crystal, symmetry, case, expt., functional, remark, result
Sr4CuAg3Zn2, Cm, +2% biaxial strain in the (001) plane, -, r²SCAN+D3(BJ), -, density of states within about 0.2 eV of the Fermi level 0.482 states/eV per atom
Cu6Ni, "C2/m, #12", "+1.5% uniaxial strain along [010], other dimensions held", -, r²SCAN+rVV10, -, "density of states within about 0.2 eV of the Fermi level 0.413 states/eV per atom; energy relative to the unstrained cell 2.119 meV/atom; uniaxial stress, positive in tension 3.928 GPa"
Ca2N2Br, "C2/c, #15", -1% biaxial strain in the (010) plane, -, v2-sregTM, "doubtful: the average over energy may be far from the value at the Fermi level itself, and can even change the other way", density of states within about 0.2 eV of the Fermi level 0.374 states/eV per atom
AuInSe2, R-3m, -, -, HSE06, -, density of states within about 0.2 eV of the Fermi level 0.315 states/eV per atom; mean Fermi velocity 5.720 10⁵ m/s
Mg2HfIn, P4/mmm, -, -, HSE06, -, density of states within about 0.2 eV of the Fermi level 0.332 states/eV per atom; mean Fermi velocity 6.552 10⁵ m/s; shear modulus (Hill average) 48.75 GPa; Young's modulus (Hill average) 119.3 GPa; elastic constant C11 120.2 GPa; elastic constant C12 64.96 GPa
GaGeSb, "P-3m1, #164", -, -, rev-vdW-DF2, -, density of states within about 0.2 eV of the Fermi level 0.078 states/eV per atom
tin selenide, "I4/mmm, #139", -, -, LDA, -, density of states within about 0.2 eV of the Fermi level 0.195 states/eV per atom; mean Fermi velocity 5.035 10⁵ m/s
IrBaGeO6, "P312, #149", +2% biaxial strain in the (0001) plane, -, PBEsol, -, density of states within about 0.2 eV of the Fermi level 0.635 states/eV per atom; spin polarisation near the Fermi level 33.96 %; largest spin moment on one atom 0.882 μB
Ti3S2Se2Te2, P3m1, -, -, HSE06+D3(BJ), -, density of states within about 0.2 eV of the Fermi level 0.239 states/eV per atom
Pt7Ge, "Fm-3m, #225", "+2% uniaxial strain along [110], other dimensions held", -, r2SCAN, -, "density of states within about 0.2 eV of the Fermi level 1.077 states/eV per atom; energy relative to the unstrained cell 5.203 meV/atom; uniaxial stress, positive in tension 5.407 GPa"
AlPdZr, "Imma, #74", -, -, PBEsol, -, density of states within about 0.2 eV of the Fermi level 1.070 states/eV per atom
ZnTi5Si2, "I4/mmm, #139", -, -, BEEF-vdW, -, density of states within about 0.2 eV of the Fermi level 1.027 states/eV per atom
FeCo2Pt4Ni, P2/m, "+1% biaxial strain in the (100) plane, other dimensions held", -, r2SCAN, -, density of states within about 0.2 eV of the Fermi level 0.752 states/eV per atom; spin polarisation near the Fermi level -62.18 %; largest spin moment on one atom 3.284 μB
Ba4Se3, R-3m, -, -, r2SCAN, -, density of states within about 0.2 eV of the Fermi level 0.466 states/eV per atom; shear modulus (Hill average) 10.84 GPa; Young's modulus (Hill average) 28.64 GPa; Poisson's ratio (Hill average) 0.321; longitudinal speed of sound in a polycrystal 3.048 km/s; transverse speed of sound in a polycrystal 1.564 km/s
SnGe2Si2, "Imm2, #44", +4.5% uniaxial strain along [100], -, PBEsol, -, "density of states within about 0.2 eV of the Fermi level 0.067 states/eV per atom; energy relative to the unstrained cell 15.09 meV/atom; uniaxial stress, positive in tension 4.408 GPa"
manganese aluminum, "Pm-3m, #221", "+1.5% uniaxial strain along [111], other dimensions held", "unstrained MnAl (τ, P4/mmm): ordered moment = 1.94 μB (for Mn)", HSE06, -, density of states within about 0.2 eV of the Fermi level 0.316 states/eV per atom; spin polarisation near the Fermi level -35.19 %; largest spin moment on one atom 3.475 μB